Calculations on the Hf₂PtNiSn₂ (112̄0) surface (space group R3m) (4.4-Å-thick slab) with DFT (PBEsol) yield a theoretical band gap of 0.29 eV. Calculations on the (111) surface of Cu3Pt (space group Pm-3m) (4.3 Å film) with PW91 (remark: doubtful) yield a density of states within about 0.2 eV of the Fermi level of 0.468 states/eV per atom. With PET-OMAD-S (machine-learned potential), we obtain for a neutral P-on-As antisite in In2Ga2P3As (space group R3m) (32-atom cell, from the pure elements) a formation energy of -0.19 eV. With DFT (PBEsol), we obtain for GaAlBi₂ (space group P4̄m2) a lattice constant a of 4.480 Å, a lattice constant c of 6.340 Å, a density of 6.715 g/cm³, a mean distance to the nearest neighbour of 2.743 Å and a mean distance from Bi to its 4 nearest neighbours of 2.744 Å. Calculations on the MgCdSe₂ (112̄0) surface (space group P3m1) (4.3-Å-thick slab) with DFT-LDA yield an ionization energy of 6.38 eV. With DFT (PBEsol), we obtain for the Mg₄PdZn (100) surface (space group C2/m) (10.0-Å-thick slab) (remark: doubtful: it includes the strain energy of another functional's geometry) a surface energy of 0.94 J/m². Calculations on the B2 nickel monoaluminide (110) surface (space group Pm3̄m) (4.0-Å-thick slab) with DFT (PBE) (remark: doubtful: it includes the strain energy of another functional's geometry) yield a surface energy of 1.80 J/m². Calculations on a neutral Cd-on-Ti antisite (site 1 of 2) in MgCdTi2O6 (space group R3) (40-atom cell) with DFT (PBEsol) yield a net spin moment of the cell of 1.999 μB and a largest spin moment on one atom of 0.268 μB. Calculations on Ga substituting for Sn (next to 2 Ge and 2 Si) in Sn2Ge3Si3 (space group Cm) (25% Ga) with DFT (PBEsol) yield a lattice constant a of 15.17 Å, a lattice constant b of 3.991 Å, a lattice constant c of 7.061 Å, a mean distance from the doped site to its 4 nearest neighbours of 2.447 Å and a change in volume per atom of -2.704 %. With PBE+D3, we obtain for the Ga₃PAs₂ (100) surface (space group Imm2) (7.9-Å-thick slab) an electron affinity of 3.90 eV. With PBE+D3(BJ), we obtain for WMoSe₄ (space group P6̄m2) a lattice constant a of 3.277 Å and a lattice constant c of 12.74 Å. Calculations on HfTi4N5 (space group R-3m) with DFT (PBEsol) yield a formation energy of -1.89 eV per atom. Calculations on the HfPdSi (001) surface (space group Pnma) (11.3-Å-thick slab) with DFT-LDA yield a theoretical band gap of 0.00 eV. With HSE06 hybrid DFT, we obtain for a 2D sheet of SnGeSb₄Te₈ an ionization energy of 4.82 eV. Calculations on a neutral N vacancy in rock-salt ZrN (space group Fm-3m) (32-atom cell, Zr-rich) with DFT (PBE) yield a formation energy of -0.38 eV. With r2SCAN meta-GGA, we obtain for a Ga_Ge center (next to 2 S and 2 Se) in Ge₂SSe₃ (space group C2) (site fraction 1/12) (remark: doubtful: the moment doesn't fit the electron count, so bands are partly filled on this k-mesh) a theoretical widest gap near the Fermi level of 1.618 eV and a theoretical gap between filled and empty levels of 0.000 eV. With DFT (PBE), we obtain for the TaNbC₂ (100) surface (space group C2/m) (11.1-Å-thick slab) a work function of 3.97 eV. Calculations on La3PTe2 (space group I4/mmm) with DFT (PBEsol) yield a density of states at the Fermi level of 0.387 states/eV per atom. With r2SCAN meta-GGA, we obtain for Nb₄AsP₃ (space group C2) a formation energy of -1.02 eV per atom. With DFT (PBEsol), we obtain for the (001) surface of SrZrO₃ (strontium zirconium trioxide) (space group Pnma) (5.8-Å-thick slab) a surface energy of 1.14 J/m². Calculations on Zn2PI (space group R3m) with DFT-LDA yield an electron effective mass of 0.14 electron masses. With optB88-vdW, we obtain for SnGe (space group P3̄m1) a density of states within about 0.4 eV of the Fermi level of 0.070 states/eV per atom. Calculations on a 2D sheet of BAs (boron monoarsenide) (space group P6̄m2) (4-layer stack) with HSE06@PBE (remark: doubtful) yield an electron affinity of 4.19 eV. With rev-vdW-DF2, we obtain for a 2D sheet of ZnGeCl₆ (space group C2) (2-layer stack) an electron affinity of 5.52 eV. Calculations on the CdZn₂SSe₂ (010) surface (space group Cm) (8.1-Å-thick slab) with PET-OMAD-S (machine-learned potential) yield a surface energy of 0.37 J/m². Calculations on the (001) surface of SnGe2O6 (space group C2/c) (7.9 Å film) with HSE06@PBE yield an electron affinity of 5.87 eV. Calculations on a Nᵢ[0] center in Zr₃CN (space group R3c) (30-atom simulation cell) with AM05 yield a density of states within about 0.4 eV of the Fermi level of 0.508 states/eV per atom. With vdW-DF2, we obtain for the CoCuGe₂ (100) surface (space group Pmn2₁) (5.2-Å-thick slab) a density of states within about 0.2 eV of the Fermi level of 0.527 states/eV per atom. With DFT (PBE), we obtain for a Si_Sn[0] center (next to 1 Si and 3 Sn) in Sn₃Si₅ (space group P1) (32-atom simulation cell) a density of states within about 0.4 eV of the Fermi level of 0.131 states/eV per atom. Calculations on the bcc elemental iron (001) surface (4.2-Å-thick slab) with DFT (PBEsol) yield a magnetic moment of 2.74 μB per atom. With DFT-LDA, we obtain for Ag substituting for Cd (site 2 of 3) in Mg2ZnCd3O6 (space group Cm) (1 in 6) a net spin moment of the cell of 0.917 μB and a largest spin moment on one atom of 0.254 μB. With DFT (PBE), we obtain for the (010) surface of Ta₂O₅ (ditantalum pentoxide) (space group Pmmn) (6.6-Å-thick slab) a surface energy of 0.63 J/m².